Simulation summary

Crystal	Case	Functional	Remark	Result
Cd-substituted ZnO in the zinc blende structure, with a Cd cation site fraction of 50%	zero external stress, random alloy modelled by one Zn24Cd24O48 SQS	r2SCAN	not checked against measurements	a lattice parameter 4.801 Å
Lu-doped wurtzite AlN with Lu on 16.7% of cation sites	(0001) epitaxial film, +1% biaxial strain, alloy modeled by one Al40Lu8N48 SQS, polarization reversal of 48 formula units along the lowest path found without constraints	HSE06 on r²SCAN+rVV10 geometries	-	computed band gap Eg (at the transition state) 4.27 eV
tetragonal (P42/nmc) ZrO2 with Ca on 3.12% of the cation sites and compensating vacancies on 1.56% of the O sites	clamped to the polar phase's (001) plane at -3% biaxial strain, in its own lowest orientation, one quasi-random Zr31CaO63 cell	LDA	the same calculation in r2SCAN+rVV10 missed its lab check	one third of the trace of the static dielectric tensor at fixed strain 32.7; zero-frequency relative permittivity along the film normal at constant strain, with the tetrad axis parallel to the normal 20.9; minimum principal value of the static relative permittivity tensor at fixed strain 20.9; middle principal static relative permittivity at fixed strain 35.9; largest principal static εr at constant strain 41.3
the gas-phase ion-pair formation e⁻ + IrMe(CO)2 → IrMe(CO)⁻ + CO⁺ + e⁻	-	PBE0-D3(BJ)//ωB97X-D3(BJ)	not checked against measurements	0 K thermochemical limit for the reaction 14.08 eV